Crystal; Space group; Case; Theory; Remark; Result
Ba₂Pb₆Se₅S₃; I4/mmm, No. 139; -; r2SCAN; doubtful: the cell and its end members may not have kept one structure; energy of mixing from BaPb3S4 and BaPb3Se4 in the P4/mmm structure 10.80 meV/atom
CrGe(101̄0); P6/mmm, No. 191; d_slab = 10.0 Å; HISS; doubtful: it includes the strain energy of another functional's geometry; surface energy 1.81 J/m²
CaPtAs; P6̄m2, No. 187; neutral Ca vacancy (V_Ca), relative to the pure elements, supercell of 24 atoms; rMS-RPBEl; doubtful: it includes the strain energy of another functional's geometry; formation energy 3.83 eV
TiPd2Sn; -; (100) film, about 8 Å thick ({110} on the underlying tetragonal axes); PBEsol; -; density of states within about 0.2 eV of the Fermi level 1.055 states/eV per atom